{"compound": "gaseous Hf(OSiH2OSiH2OSiH2OCH3)(MeCp)2(CH3)", "method": "ωB97X-D3(BJ)", "permanent dipole moment [D]": 1.64}
{"compound": "4H-CSi", "system": "Cl atom occupying a C lattice site paired with a C antisite on the Si site, 4H polytype, charge 0, spin 1/2, on the hexagonal site of C and the quasi-cubic site of Si, about Cs symmetry, nucleus: Si with 4 C at 1.88 to 1.91 Å and 1 Si at 2.65 Å, 2.65 Å from the atom with the most spin, mean of 2 alike", "method": "DFT-HSE06", "remark": "the isotropic part lacks core polarization", "²⁹Si a_iso [MHz]": -20.6, "A_dip(²⁹Si) (A∥ = A_iso + 2A_dip) [MHz]": -1.24}
{"compound": "monoclinic HfO2", "space_group": "P21/c", "system": "Ba on Hf's site next to Ti on Hf's site, in its lowest form at each charge", "method": "DFT-HSE06", "remark": "the supercell may bias an open shell's anisotropy; not checked against measurements", "ΔEf (q = -3, EF = E_VBM) at a hydrostatic volume change ΔV/V0 = -1.5% [meV]": 414, "ΔEf (q = -3, EF = E_VBM) at a hydrostatic volume change ΔV/V0 = +1.5% [meV]": -396, "change in defect formation energy at -2% biaxial strain in the (001) plane for charge state -3, with the Fermi level at the VBM [meV]": 842, "change in defect formation energy at +2% biaxial strain in the (001) plane for charge state -3, with the Fermi level at the VBM [meV]": -766, "ΔEf (q = -3, EF = E_VBM) at -1% strain under uniaxial stress along [100] [meV]": 234, "ΔEf (q = -3, EF = E_VBM) at +1% strain under uniaxial stress along [100] [meV]": -244}
{"compound": "clean Mo(110)", "system": "C atom (bonded to 3 H and N; C-N 1.47 Å; one of 7 alike) of intact adsorbed Mo(NMe2)4, coverage 0.89 per nm²", "method": "r2SCAN ΔSCF on r2SCAN+rVV10 geometries", "remark": "not checked against measurements; partly dissociated, with a bond stretched by over 18%", "core-level C 1s binding-energy shift (relative to C bonded to 3 H and N in gaseous Mo(NMe2)4, after adding the adsorbate-free surface's work function) [eV]": -0.57, "initial-state part of the C 1s shift (relative to C bonded to 3 H and N in gaseous Mo(NMe2)4, after adding the adsorbate-free surface's work function) [eV]": 1.80, "final-state (screening) part of the C 1s shift (relative to C bonded to 3 H and N in gaseous Mo(NMe2)4, after adding the adsorbate-free surface's work function) [eV]": -2.37}